First-principles data

| Compound | Case | Functional | Remark | Molecular adsorption energy (negative if bound) [eV] |
|---|---|---|---|---|
| amorphous SiO2 with 4.1 OH per nm² | H2 adsorbed on a full inhibitor layer of benzotriazole (bound by benzotriazole + OH* → C6H4N3* + H2O; 2.1 per nm²), 1.45 nm² cell | rev-vdW-DF2//r2SCAN+rVV10 | r2SCAN+rVV10 missed its lab check on layers' densities and losses; one patch of a glass that a learned potential made; the slab has a lower form | -0.07 |